crystal & symmetry & system & functional & remark & result \\
\hline
AlZr3N2 & P63/mmc & - & r²SCAN & - & √⟨u²⟩ per Cartesian component for Al at 298 K 0.094 Å; √⟨u²⟩ per Cartesian component for Zr at 298 K 0.056 Å; √⟨u²⟩ per Cartesian component for N at 298 K 0.063 Å \\
LuCuS2 & P3m1 & - & r²SCAN & - & ε_inf 7.68; ionic contribution to the dielectric constant 6.26; refraction index 2.77; n_max − n_min 0.046; sub-bandgap reflectance 0.221; αel 12.8 Å³ per formula unit \\
LiSrSbS3 & P21/c & at 300 K & r²SCAN & - & force from third-order IFCs as % of that from second-order IFCs at classical thermal displacements 22; 4ph percentage of the scattering rate of heat-carrying modes 6; coherences' conductivity κC as a percentage of total lattice thermal conductivity 14 \\
α-gold monoselenide & - & - & r²SCAN+SOC & The undoped crystal's own electrons and holes change the coefficient by 10 μV/K or more up to 10²¹ per cm³ at 300 K, up to 10²¹ at 600 K and up to 10²¹ at 900 K, and the second set's often at heavier doping and lower temperature too. Those values, of which some even have their sign reversed, hang on the overlap, and on giving electrons and holes the same relaxation time. r2SCAN can close a real gap. HSE06 gives these bands no gap & intrinsic carrier concentration at 300 K 4e+20 per cm³; intrinsic carrier concentration at 600 K 4.3e+20 per cm³; intrinsic carrier concentration at 900 K 4.7e+20 per cm³ \\